1. gas-phase dissociation of the weakly bound complex GaCl2(PH3)⁻ into GaCl(PH3) and Cl⁻: ωB97M-V//ωB97X-D3(BJ) (remark: not checked against measurements) dissociation energy at 0 K 1.51 eV
2. EtCOOH adsorbed on bare CoSi2(111), ending in a Si-Co-Si trilayer, coverage 0.91 per nm², reacted: split into C3H5O (on Co and Si) and OH (on Si), 1 C-O bond opened: vdW-DF2 (remark: not checked against measurements; other products may be lower) reactive adsorption energy from the gas (negative if exothermic) -1.05 eV
3. amorphous ternary oxide containing gallium and zinc in a mole ratio of 5 to 1, O atom (bonded to 3 Ga; 3.62 Å from the defect) at an O vacancy (charge +2; the missing O was bonded to 4 Ga; nearest metals Ga at 1.9 Å, Ga at 2.1 Å, Ga at 2.2 Å, Ga at 2.4 Å and Ga at 3.6 Å): r²SCAN (remark: not checked against measurements; a learned potential made the glass; without the cell's charged background, about 0.2 eV higher per unit of positive charge; with the core hole its sign may differ) initial-state O 1s binding-energy shift (relative to its element's mean in the defect-free film) 0.41 eV, initial-state O 1s binding-energy shift (relative to the same atom without the defect) 0.02 eV
4. splitting of adsorbed CH2N into adsorbed CH2 and one nitrogen adatom on the silicon-terminated (210) face of HfSi (axis lengths b < c < a): harmonic transition-state theory on rev-vdW-DF2 (remark: this method missed its lab check on barriers) log10 of the forward rate constant in s⁻¹ (200 °C) -3.2, log10 of the forward rate constant in s⁻¹ (300 °C) -0.2, log10 of the forward rate constant in s⁻¹ (400 °C) 1.8, log10 of the backward rate constant in s⁻¹ (300 °C, per site at unit coverages) -5.2
5. gas-phase reaction BiEt3 + H2O → BiEt2(OH) + C2H6: transition-state theory on r2SCAN-D4//PBE0-D3(BJ) (remark: not checked against measurements; the barrier from the reactants' complex may be much higher) log10 of the rate per molecule in s⁻¹ under 100 Pa of the co-reactant (200 °C) -12.3, log10 of the rate per molecule in s⁻¹ under 100 Pa of the co-reactant (300 °C) -9.6, log10 of the rate per molecule in s⁻¹ under 100 Pa of the co-reactant (400 °C) -7.7
6. polar orthorhombic (Pca21) Hf0.5Zr0.5O2 with Y on 6.25% of the cation sites and compensating vacancies on 1.56% of the O sites, stress-free, one quasi-random Hf15Zr15Y2O63 cell, lowest unconstrained path found for polarization reversal in 32 formula units: HSE06 on r2SCAN+rVV10 geometries calculated band gap (at the transition state) 5.3 eV
7. gas-phase dissociation AsCl2(NEtMe) → AsCl(NEtMe) + Cl: B2GP-PLYP-D3(BJ)//ωB97X-D3(BJ) (remark: not checked against measurements) bond dissociation energy at 0 K 3.30 eV
8. the gas-phase reaction RuCpEt(CO)2 + SiH4 → RuCpH(CO)2 + SiH3Et: transition-state theory on r2SCAN-D4//ωB97M-V (remark: not checked against measurements; the program warned about an electronic state; oxidative addition wasn't searched) log10 of the rate per molecule in s⁻¹ under 100 Pa of the co-reactant (200 °C) -30.1, log10 of the rate per molecule in s⁻¹ under 100 Pa of the co-reactant (300 °C) -24.4, log10 of the rate per molecule in s⁻¹ under 100 Pa of the co-reactant (400 °C) -20.4
9. hydrogenated amorphous silicon carbonitride (SiCN:H) with 39% H (modelled as Si36N22C28H54), one CO molecule, at one cell's bottleneck, centred 2.1 Å from the nearest atom of the undisturbed glass, closest contact O to H 2.32 Å: transition-state theory on r2SCAN+rVV10 (remark: not checked against measurements; the glass is a bond-switching model; for the intact gas, which may also react with the glass; uncertain by an order of magnitude or more; a real film may be far more permeable) log10 of the permeability in mol/(m s Pa) (that cell's, dilute gas, 25 °C) -16.5, log10 of the permeability in mol/(m s Pa) (that cell's, dilute gas, 200 °C) -15.9, log10 of the permeability in mol/(m s Pa) (that cell's, dilute gas, 400 °C) -15.4
10. [Ni(C3H2O4)(OH)(H2O)3]- in aqueous media, octahedral, triplet, ligand bound by 2 carboxyl O; ligand, in any protonation state: malonate: B3LYP-D4/C-PCM with 12 explicit outer waters mean bond length from Ni to the ligand's carboxyl O 2.069 Å, mean bond length from Ni to hydroxide 2.034 Å, mean bond length from Ni to water 2.133 Å, number of hydrogen bonds donated to the outer waters 6, number of hydrogen bonds accepted from the outer waters 8
11. Y-substituted wurtzite AlN (8.33% cation-site substitution), zero stress, single Al44Y4N48 SQS, homogeneous polarization switching via the nonpolar h-BN-like phase: r²SCAN (remark: the same calculation in r2SCAN+rVV10 missed its lab check; real films switch at far lower fields) intrinsic coercive field from the path's steepest slope (forward) 29.4 MV/cm, intrinsic coercive field from the path's steepest slope (backward) 29.3 MV/cm
12. K_i in amorphous ZrO2, Fermi energy at midgap: r²SCAN (remark: not checked against measurements; a learned potential made the glass) most stable charge state 1 e